tetragonal ferrosoferric oxide in I41/amd, #141, Re_Fe (6-fold site), 1-in-12 replacement
functional: TASK
remark: doubtful
average DOS within approximately ±0.4 eV of the Fermi level: 0.500 states/eV per atom
near-EF spin polarization: -100 %
net spin magnetization integrated over the cell: 47 μB
maximum site-projected spin moment: 4.057 μB

Sr2Ir2InSi in P4mm, Hf substituting for Sr (9-fold site), 1 in 8
functional: DFT-PBEsol
ΔE_sub: 0.5 eV

orthorhombic HgZn4STe4(1 0 0) in Imm2, #44, 4.3 Å thick film
functional: DFT-PBEsol
E_surf: 0.3 J/m²

hexagonal vanadium tungsten boride V2WB6 in P6/mmm, #191, v_B^×, calculated in a cell of 27 atoms
functional: DFT-r2SCAN
average outward displacement of the defect's nearest neighbors: -0.033 Å
largest displacement of a host atom: 0.050 Å